r²SCAN predicts that rhombohedral Co₃BeSi₄ (space group R3, no. 146) has an enthalpy of formation of -0.23 eV per atom.
r²SCAN gives rhombohedral ScAsO₃ (space group R-3, no. 148) an enthalpy of formation of -2.52 eV per atom.
r²SCAN predicts that cubic KMoO₃ (space group Pm-3m, no. 221) has an enthalpy of formation of -2.23 eV per atom.
HSE06 predicts that tetragonal Ca₃YO₄ (space group I4/mmm, no. 139) has an enthalpy of formation of -2.92 eV per atom.
r2SCAN+U gives tetragonal Y₂Cr₂O₇ (space group I4₁/a, no. 88) an enthalpy of formation of -2.95 eV per atom.
HSE06 predicts that rutile SnO2 (space group P42/mnm) has an enthalpy of formation of -1.69 eV per atom. Experimentally, it has a formation enthalpy of -577.6 kJ/mol (tetragonal, 298.15 K).
r²SCAN gives orthorhombic Be₇SiN₆ (space group Pmm2, no. 25) an enthalpy of formation of -1.18 eV per atom.
HSE06 gives rhombohedral BaSr₂V₂O₈ (space group R-3m, no. 166) an enthalpy of formation of -2.96 eV per atom.
r2SCAN+rVV10 gives KMg2BiSe (space group P21/c) an enthalpy of formation of -0.93 eV per atom.
r²SCAN predicts that tetragonal CoNi₄Zn₂Si₈ (space group I4/m, no. 87) has an enthalpy of formation of -0.35 eV per atom.
r2SCAN+U gives monoclinic ferric antimonate (space group P2₁/c, no. 14) an enthalpy of formation of -1.70 eV per atom.
HSE06 predicts that BePtS (space group Pca21) has an enthalpy of formation of -0.41 eV per atom.
r2SCAN+rVV10 predicts that orthorhombic AlSi₄C₄N (space group Pmn2₁, no. 31) (spin-restricted) has an enthalpy of formation of -0.57 eV per atom.
r²SCAN predicts that tetragonal Ir₂Al₃ (space group I4/mmm, no. 139) has an enthalpy of formation of -0.84 eV per atom.
r2SCANh gives CaPbTi2O6 (space group Pmn21) an enthalpy of formation of -2.98 eV per atom.
optB86b-vdW gives La3TeI7 (space group P3m1) an enthalpy of formation of -1.48 eV per atom.